Calculated properties

- SiO2 etching by aqueous HF2⁻ plus NH4⁺ (cluster Si(OSiH3)(OH)2-OH, Si-O bond broken), 3 extra explicit H2O, [preassociated etchant] = 1 M, associative mechanism: r²SCAN-D4/SMD//B3LYP-D4 (remark: this method missed its lab check; the vibrations don't confirm a saddle) Gibbs energy of the second transition state relative to the separated reactants (H transfer, 25 °C) 29.1 kJ/mol
- Si-Si bond oxidation by H2SO5 in water (silicon cluster model SiH(SiH3)(OH)-SiH3), multi-step oxidation pathway, 3 extra explicit waters, 1 mol L⁻¹ pre-associated etchant: ωB97M-V/C-PCM//B3LYP-D4 (remark: this method missed its lab check; probably too high, as this functional overestimates saddles with a long O-O bond) Gibbs energy of the second transition state relative to the separated reactants (2 Si-O bonds form, Si-Si breaks, O-O breaks and H transfer, 25 °C) 100.5 kJ/mol
- the aqueous cleavage of the Zr-O bond of ZrF3-OSi(OH)3 (a cluster model of a silicate of Zr) by HCl, 3 further explicit waters, etchant at 1 mol/L, its parts already together, a path on which the metal first binds the new group: LC-ωPBE-D3(BJ)/SMD//B3LYP-D4 (remark: this method missed its lab check; in ωB97M-V/SMD it lies below a neighboring minimum, so is no barrier from that side; includes the metal's uptake of water; the metal may hold too few waters; forms with a further bridge, which can be much lower, were left out) Gibbs energy of the second transition state relative to the separated reactants (H transfer, 25 °C) -62.5 kJ/mol
- Si–O bond scission in Si(OSiH3)2(CH3)–OSiH3 (low-k SiCOH cluster model) by HF together with H3O⁺ in water, 3 extra explicit H2O, [preassociated etchant] = 1 M, associative mechanism: LC-ωPBE-D3(BJ)/SMD//B3LYP-D4 (remark: this method missed its lab check; in ωB97M-V/SMD it lies below a neighboring minimum, so is no barrier from that side) Gibbs energy of the second transition state relative to the separated reactants (H transfer, 25 °C) 80.2 kJ/mol, Gibbs energy of the third transition state relative to the separated reactants (Si-O breaks, 25 °C) 63.5 kJ/mol
- HF2⁻ attack on the Si–N bond of Si(SiH3)3–NHSiH3 (SiRN cluster model) in water, explicit solvation by 3 further H2O, 1 mol dm⁻³ etchant, by an associative mechanism: r²SCAN-D4/SMD//B3LYP-D4 (remark: this method missed its lab check; no saddle was found, so a constrained structure stands in for it) Gibbs energy of the second transition state relative to the separated reactants (Si-N breaks, 25 °C) 12.1 kJ/mol
- Si–Si bond breaking by F⁻ attack on SiH(SiH3)2-SiH3 in water (cluster model for Si), explicit solvation by 4 further H2O, 1 mol dm⁻³ etchant, by an associative mechanism: r²SCAN-D4/SMD//B3LYP-D4 (remark: this method missed its lab check; no saddle was found, so a constrained structure stands in for it) Gibbs energy of the second transition state relative to the separated reactants (Si-Si breaks, 25 °C) 112.6 kJ/mol, Gibbs energy of the third transition state relative to the separated reactants (Si-O forms, 25 °C) 116.0 kJ/mol
- aqueous cleavage of the Si-Si bond of Si(OH)F-Si on an edge of a ten-atom cage cut from silicon and capped with H, as on a (100) face (a cluster model of silicon) by acid hydrolysis with H3O⁺, explicit solvation by 3 further H2O, 1 mol dm⁻³ etchant, by an associative mechanism: ωB97M-V/SMD//B3LYP-D4 (remark: this method missed its lab check; in ωB97M-V/SMD it lies below a neighboring minimum, so is no barrier from that side; probably too high, as the hydronium must stay beside the bond) Gibbs energy of the second transition state relative to the separated reactants (H transfer, 25 °C) 93.8 kJ/mol, Gibbs energy of the fourth transition state relative to the separated reactants (2 H transfers, 25 °C) 108.7 kJ/mol
- aqueous HCl etching of the Hf–O bond of Hf(OH)3-OY(OH)2(H2O) (cluster model of doped/mixed HfO2), extra explicit H2O: 3, etchant: 1 mol/L, preassociated, pathway: metal binds incoming ligand first: ωB97M-V/C-PCM//B3LYP-D4 (remark: this method missed its lab check; includes the metal's uptake of water; the metal may hold too few waters; forms with a further bridge, which can be much lower, were left out) Gibbs energy of the second transition state relative to the separated reactants (Hf-O breaks, 25 °C) -152.3 kJ/mol, Gibbs energy of the product complex relative to the separated reactants (25 °C) -177.9 kJ/mol
- F⁻-induced Ge-Ge bond breaking in GeH2(GeH3)-GeH3 (a germanium cluster model) in water, with 2 extra water molecules treated explicitly, 1 mol L⁻¹ etchant, direct pathway involving no adduct: ωB97M-V/C-PCM//B3LYP-D4 (remark: this method missed its lab check; no saddle was found, so a constrained structure stands in for it) Gibbs energy of the second transition state relative to the separated reactants (Ge-O forms, 25 °C) 132.1 kJ/mol
- oxidation of the Si–H bond in the silicon cluster model Si(SiH3)3–H by HO2⁻ in aqueous solution, oxidation via a stepwise pathway, no additional explicit solvent water, etchant at 1 M: ωB97M-V/SMD//B3LYP-D4 (remark: this method missed its lab check; probably too high, as this functional overestimates saddles with a long O-O bond; with so few waters the separated reactants lie too high, so the etchant seems too reactive) Gibbs energy of the second transition state relative to the separated reactants (H-O forms, Si-H breaks and O-O breaks, 25 °C) 67.5 kJ/mol
- wet-etch reaction in which aqueous NH2O⁻ breaks the Ge-Ge bond of germanium modeled as a GeH(GeH3)(OH)-GeH3 cluster, explicit solvation by 3 further H2O, 1 mol dm⁻³ etchant, by an associative mechanism: ωB97M-V/C-PCM//B3LYP-D4 (remark: this method missed its lab check; the vibrations don't confirm a saddle) Gibbs energy of the second transition state relative to the separated reactants (Ge-Ge breaks, 25 °C) 47.3 kJ/mol
- B-O bond-breaking step in the etching of borosilicate glass by aqueous F⁻ (cluster model BF2-OSi(OH)3), explicit solvation by 3 further H2O, 1 mol dm⁻³ etchant, by an associative mechanism: ωB97M-V/C-PCM//B3LYP-D4 (remark: this method missed its lab check; the vibrations don't confirm a saddle) Gibbs energy of the second transition state relative to the separated reactants (B-F forms, B-O breaks and H transfer, 25 °C) 11.9 kJ/mol
- Si(OH)3–CH3 + H3O⁺(aq) (Si–C acid hydrolysis, low-k OSG cluster model), 1 M etchant, +2 explicit H2O, dissociative route: r²SCAN-D4/SMD//B3LYP-D4 (remark: this method missed its lab check; in ωB97M-V/SMD it lies below a neighboring minimum, so is no barrier from that side; probably too high, as the hydronium must stay beside the bond) Gibbs energy of the second transition state relative to the separated reactants (H transfer, 25 °C) 120.6 kJ/mol
- cleavage of the Ge–O bond by HF in water for the Ge(OH)3-OGe(OH)3 cluster model of GeO2, explicit solvation by 2 further H2O, 1 mol dm⁻³ etchant, by an associative mechanism: r²SCAN-D4/SMD//B3LYP-D4 (remark: this method missed its lab check; in ωB97M-V/SMD it lies below a neighboring minimum, so is no barrier from that side) Gibbs energy of the second transition state relative to the separated reactants (H transfer, 25 °C) 3.9 kJ/mol
- H3O⁺-assisted cleavage of the Si–Ge bond by HF in water for the SiH2(GeH3)-GeH3 cluster model of SiGe, 3 extra explicit H2O, [preassociated etchant] = 1 M, associative mechanism: ωB97M-V/C-PCM//B3LYP-D4 (remark: this method missed its lab check; no saddle was found, so a constrained structure stands in for it; in ωB97M-V/SMD it lies below a neighboring minimum, so is no barrier from that side) Gibbs energy of the second transition state relative to the separated reactants (Si-Ge breaks, 25 °C) 157.3 kJ/mol
- OH⁻/N(CH3)4⁺ etching of the Ge-H bond of the GeH2(GeH3)-H cluster (model for Ge) in water, 3 more waters included explicitly, 1 mol dm⁻³ etchant with its components already associated, proceeds directly with no adduct: ωB97M-V/C-PCM//B3LYP-D4 (remark: this method missed its lab check; in ωB97M-V/SMD it lies below a neighboring minimum, so is no barrier from that side) Gibbs energy of the second transition state relative to the separated reactants (H transfer, 25 °C) 104.2 kJ/mol
- aqueous cleavage of the Si-O bond of Si-OH at a bridgehead of the cage Si(OSiH2O)3SiH (a cluster model of SiO2) by H3PO4, explicit solvation by 3 further H2O, 1 mol dm⁻³ etchant, by an associative mechanism: LC-ωPBE-D3(BJ)/SMD//B3LYP-D4 (remark: this method missed its lab check; in ωB97M-V/SMD it lies below a neighboring minimum, so is no barrier from that side) Gibbs energy of the second transition state relative to the separated reactants (H transfer, 25 °C) 53.0 kJ/mol
- the aqueous cleavage of the Al-O bond of Al(OH)2(H2O)-OSi(OH)3 (a cluster model of a silicate of Al) by acetic acid, 3 further explicit waters, etchant at 1 mol/L, a path on which the metal first binds the new group: PBE0-D3(BJ)/SMD//B3LYP-D4 (remark: this method missed its lab check; in ωB97M-V/SMD it lies below a neighboring minimum, so is no barrier from that side; includes the metal's uptake of water; the metal may hold too few waters; forms with a further bridge, which can be much lower, were left out) Gibbs energy of the second transition state relative to the separated reactants (H transfer, 25 °C) -6.0 kJ/mol
- H3PO4-assisted hydrolysis of the Si–Ge bond in the SiGe cluster model SiH3-GeH3 in aqueous solution, with 3 extra water molecules treated explicitly, 1 mol L⁻¹ etchant, direct pathway involving no adduct: PBE0-D3(BJ)/SMD//B3LYP-D4 (remark: this method missed its lab check; in ωB97M-V/SMD it lies below a neighboring minimum, so is no barrier from that side) Gibbs energy of the second transition state relative to the separated reactants (2 H transfers, 25 °C) 99.9 kJ/mol
- Si-Ge bond breaking by F⁻(aq) in SiGe modeled as a SiH2(GeH3)-GeH3 cluster, explicit solvation by 2 further H2O, 1 mol dm⁻³ etchant, by an associative mechanism: r²SCAN-D4/SMD//B3LYP-D4 (remark: this method missed its lab check; no saddle was found, so a constrained structure stands in for it; in ωB97M-V/SMD it lies below a neighboring minimum, so is no barrier from that side) Gibbs energy of the second transition state relative to the separated reactants (Si-Ge breaks, 25 °C) 56.6 kJ/mol
- water attack facilitated by NH3(aq) on the SiN_x model cluster Si(NH2)2F-N(SiH3)2 with rupture of the Si–N bond, explicit solvation by 3 further H2O, 1 mol dm⁻³ etchant, by an associative mechanism: LC-ωPBE-D3(BJ)/SMD//B3LYP-D4 (remark: this method missed its lab check; in ωB97M-V/SMD it lies below a neighboring minimum, so is no barrier from that side) Gibbs energy of the second transition state relative to the separated reactants (H transfer, 25 °C) 30.9 kJ/mol, Gibbs energy of the third transition state relative to the separated reactants (H transfer, 25 °C) 14.4 kJ/mol, Gibbs energy of the fourth transition state relative to the separated reactants (H transfer, 25 °C) 25.7 kJ/mol, Gibbs energy of the sixth transition state relative to the separated reactants (H transfer, 25 °C) 19.0 kJ/mol
- the aqueous cleavage of the Si-N bond of SiF3-N(SiH3)2 (a cluster model of silicon nitride) by acid hydrolysis with H3O⁺, 6 further explicit waters, etchant at 1 mol/L, associative path: r²SCAN-D4/SMD//B3LYP-D4 (remark: this method missed its lab check; in ωB97M-V/SMD it lies below a neighboring minimum, so is no barrier from that side; probably too high, as the hydronium must stay beside the bond) Gibbs energy of the second transition state relative to the separated reactants (H transfer, 25 °C) 14.7 kJ/mol
- oxidative attack of H2O2 on the Zn–Se bond of the Zn(OH)(H2O)2–SeH cluster model of ZnSe in water, stepwise oxidative pathway, 1 M etchant, 3 added explicit waters: ωB97M-V/SMD//B3LYP-D4 (remark: this method missed its lab check; probably too high, as this functional overestimates saddles with a long O-O bond; includes the metal's uptake of water; the metal may hold too few waters) Gibbs energy of the second transition state relative to the separated reactants (Se-O forms, Zn-Se breaks, O-O breaks and H transfer, 25 °C) 112.5 kJ/mol
- Si–Br bond cleavage in SiH3-Br by F⁻ in aqueous solution, explicit solvation by 3 further H2O, 1 mol dm⁻³ etchant, by an associative mechanism: DLPNO-CCSD(T)/CBS//B3LYP-D4 plus ωB97M-V/SMD solvation (remark: this method missed its lab check; no saddle was found, so a constrained structure stands in for it) Gibbs energy of the second transition state relative to the separated reactants (Si-Br breaks, 25 °C) -35.2 kJ/mol